DFT results

compound & space group & system & method & remark & result & experiment \\
\hline
SnTiS₄ & No. 74 & under 1 GPa pressure & DFT (PBEsol) & - & unit-cell parameter a 6.814 Å; cell length b 7.241 Å; lattice parameter c 10.06 Å; crystal density 3.946 g/cc; average nearest-neighbor distance 2.449 Å; shortest Sn–neighbor distance in the first coordination shell 2.534 Å & - \\
HgGeS2 & - & sheet, on the lattice of HgGeSe2 & r2SCAN+rVV10 & - & calculated VBM–CBM gap 0.62 eV & - \\
AlInPSb & No. 25 & shear strain of +3% between the [010] and [100] directions & DFT (PBE) & - & frequency of the lowest Γ-point optical mode (negative values denote imaginary frequencies) 65.25 1/cm & - \\
NbTiN₂ & No. 12 & - & DFT (PBEsol) & - & minimum Nb–neighbor distance d_min 2.147 Å & - \\
V₂LiO₄ & No. 11 & -1.5% axial strain in the [001] direction & DFT (PBE) & - & magnetization M 0.43 μB/atom & - \\
AlGaPSb & No. 6 & - & PET-OMat-S (machine-learned potential) & without LO-TO splitting & highest optical phonon frequency at Γ 404 1/cm & - \\
HfTiNbN3 & Imm2 & +3% shear strain between [010] and [100] & PET-MAD-S 1.6 (machine-learned potential) & - & total energy per atom referenced to zero strain 2.255 meV per atom; shearing stress (τ) 2.217 GPa & - \\
FeNiB2 & Imma & - & DFT (PBEsol) & - & magnetization M 0.18 μB/atom & - \\
Hf₂SnBaO₆ & No. 25 & - & DFT (PBE) & - & E_f -2.96 eV/atom & - \\
Ti₃HfO₈ & No. 12 & biaxially strained by +3% in the (100) plane, cell otherwise fixed & PET-OMAD-S (machine-learned potential) & - & total energy per atom referenced to zero strain 30.16 meV per atom; ⟨σ_∥⟩ (tension positive) 14.06 GPa & - \\
Ni2In2SnSb & P-4m2 & - & DFT (PBE) & - & mean density of states in a window of roughly ±0.2 eV centred on E_F 0.434 states/eV per atom & - \\
Fe7Ni & Cmmm & - & EAM (force field) & - & bulk elastic modulus 165 GPa & - \\
BiTlS₂ & No. 166 & -1.2% axial strain in the [112̄0] direction & DFT (PBEsol) & - & total energy per atom referenced to zero strain 0.690 meV per atom; uniaxial stress (tension positive) -0.680 GPa & - \\
TiHfPb₂O₆ & No. 25 & +0.75% axial strain in the [010] direction & DFT (PBE) & - & longest Ti–neighbour distance in the first coordination sphere 2.057 Å; average strain perpendicular to the loading direction -0.304 % & - \\
NiPdCo₂ & No. 166 & (0001) biaxial strain, ε = -3% & EAM (force field) & - & total energy per atom referenced to zero strain 24.18 meV per atom; ⟨σ_∥⟩ (tension positive) -11.47 GPa & - \\
cubic NbNaO₃ & - & - & r2SCAN meta-GGA & - & bulk elastic modulus 199 GPa & NbNaO3 (Pbcm): bulk modulus = 157.5 GPa (298 K) \\
MnCoNi6 & R-3m & - & DFT (PBEsol) & - & mean atomic volume 10.7 Å^3/atom & - \\
tau-AlMn & - & - & RPBE & - & mean density of states in a window of roughly ±0.2 eV centred on E_F 0.533 states/eV per atom; average v_F 4.722 10⁵ m/s; spin polarisation of the electronic states near the Fermi level -41.86 %; largest atomic spin magnetic moment 2.328 μB & AlMn (τ, P4/mmm): ordered moment = 1.94 μB (for Mn) \\
Ni₃Pd₂ & No. 71 & spins antiparallel between neighbouring (110) planes & DFT (PBE) & - & mean atomic volume 12.8 Å^3/atom & - \\
Ge₂N₂O & No. 44 & -1.5% axial strain in the [010] direction & DFT (PBE) & - & calculated VBM–CBM gap 2.56 eV & - \\
SnGe₃S₄ & No. 12 & - & DFT (PBEsol) & - & mean atomic volume 20.1 Å^3/atom & - \\
4H-SiC & - & (0001) biaxial strain, ε = +1% & Tersoff (force field) & - & total energy per atom referenced to zero strain 3.752 meV per atom; ⟨σ_∥⟩ (tension positive) 5.848 GPa & - \\
ZnMgO₂ & No. 156 & P3m1 ordered phase, 17% dissimilar pairs & r2SCAN+D3(BJ) & - & calculated VBM–CBM gap 1.94 eV & Mg0.5Zn0.5O (alloy): band gap = 4.5 eV (film) \\
PdMg & P4/mmm & - & DFT (PBEsol) & - & Debye temperature Θ_D from the average sound velocity 311.3 K & - \\
VTaO₄ & No. 65 & ISPIN = 1 & DFT (PBE) & - & mean atomic volume 11.1 Å^3/atom & - \\
InAlN₂ & No. 166 & - & DFT (PBE) & - & mean atomic volume 10.8 Å^3/atom & - \\
Cd8S3Se5 & P2/m & - & DFT (PBEsol) & - & mean atomic volume 21.2 Å^3/atom & - \\
Fe3Ga & I4/mmm & - & DFT (PBEsol) & not the ground state & mean density of states in a window of roughly ±0.2 eV centred on E_F 1.119 states/eV per atom; average v_F 1.890 10⁵ m/s; spin polarisation of the electronic states near the Fermi level 33.08 %; largest atomic spin magnetic moment 1.740 μB & Fe3Ga (Fm-3m): ordered moment = 2.18 μB (for Fe, 298 K, site D) \\
SnMn₃C & No. 166 & - & r2SCAN meta-GGA & - & magnetization M 0.00 μB/atom & SnMn3C (perovskite, Pm-3m): saturation moment per atom = 0.42 μB (ferromagnetic, per Mn atom) \\
In₂TeS & No. 43 & - & DFT (PBEsol) & - & calculated VBM–CBM gap 0.93 eV & - \\
Cu2TeSe & P-6m2 & - & SevenNet-l3i5 (machine-learned potential) & - & E_f -0.07 eV/atom & - \\
ZrHf₄S₁₀ & No. 12 & - & SevenNet-l3i5 (machine-learned potential) & - & frequency of the lowest Γ-point optical mode (negative values denote imaginary frequencies) 45.23 1/cm & - \\